First-principles data

Hg<sub>4</sub>BeSe<sub>2</sub>Te<sub>3</sub> [Imm2, No. 44] was studied in PET-OMat-S (machine-learned potential), where its atomic volume equals 31.2 A^3/atom.